Formula  Case  Theory  Remark  Ni Bader charge (ground state) [e]  Bader charge on core-ionised Ni, counting the hole's positive charge [e]
NiSi(010) (clean surface, Pnma indexing, b = shortest axis)  surface Ni atom (bonded to H and 5 Si, and to Si of the adsorbate; 0.2 Å above the adsorbate-free surface's top heavy atom) beside intact adsorbed SiH2(NMe2)2, θ = 0.89 nm⁻²  r²SCAN on r²SCAN+rVV10 geometries  the thin slab distorts; the surface is metastable, as it has a lower form  -0.17  0.14